Computed values

* Li₂SnN₂ (I4̄2d): hybrid DFT (HSE06) theoretical least direct gap 2.27 eV, theoretical band gap with spin-orbit coupling 2.27 eV
* CuGe2As3 (Cc): DFT (r2SCAN) elongation of the equilibrium shape 1, flatness of the equilibrium shape 1.045, mean surface energy of the equilibrium shape 0.72 J/m², formation energy of a 5 nm particle 0.060 eV per atom, sphericity of the equilibrium shape 0.96
* Cu₂MgO₄ (I4₁/amd): r²SCAN+U+rVV10 shear modulus 25 GPa, Young's modulus 68 GPa
* TaS3 (C2/m): r²SCAN+D4 density 5.80 g/cm³, energy above competing phases -54 meV/atom, states at Fermi level 0.10 per eV per atom; vs expt.: TaS3 (monoclinic, P21/m): density 6.2 g/cm³ (X-ray diffraction)
* SnGe2As3 (P-3m1): r²SCAN+rVV10 shear modulus 51 GPa, Young's modulus 127 GPa
* Mg2Cd2Te3Se (Cm): r²SCAN+rVV10 energy of formation -0.85 eV/atom
* NdIr2Zn9 (I41/amd): DFT (r2SCAN) energy of formation -0.34 eV/atom
* MgSbS₂Cl (C2/m), (001) surface plane: r²SCAN+rVV10 surface energy 0.32 J/m2
* Cu₂SnSeS₂ (Imm2): r²SCAN+rVV10 density 5.19 g/cm³, energy above competing phases 21 meV/atom, cohesive energy 3.83 eV/atom, states at Fermi level 0.01 per eV per atom
* RhZn8Si7Sb16 (I-4): DFT-PBEsol shear modulus 23 GPa, Young's modulus 62 GPa
* Sc5GeSe5 (C2/m): DFT (r2SCAN) elongation of the equilibrium shape 1.05, flatness of the equilibrium shape 1.096, share of the equilibrium shape on its main form of face 36 %, mean surface energy of the equilibrium shape 0.60 J/m², formation energy of a 5 nm particle -1.669 eV per atom, sphericity of the equilibrium shape 0.82
* Th (Fm3̄m), (111) surface plane: r²SCAN+rVV10 work function 3.62 eV; vs expt.: Th (Fm-3m): work function 3.5 eV (photoelectric)
* BaMn₃O₆ (C2/m): r²SCAN+U shear modulus 69 GPa, Young's modulus 176 GPa
* BaCu2Te2 (Pnma): HSE06+D3 volume 24.4 Å³/atom
* Fe3CoAl4 (P4/mmm): DFT (r2SCAN) spin polarisation of the current, negative for the minority spin 0.00 %, lowest plasma frequency of any direction 2.68 eV, highest plasma frequency of any direction 2.82 eV, resistivity times mean free path 27.0 10⁻¹⁶ Ω m², resistivity times mean free path, along the best axis 23.9 10⁻¹⁶ Ω m², resistivity times mean free path, along the worst axis 36.5 10⁻¹⁶ Ω m²
* ThPdSi (P63mc): DFT-PBEsol bulk modulus 133 GPa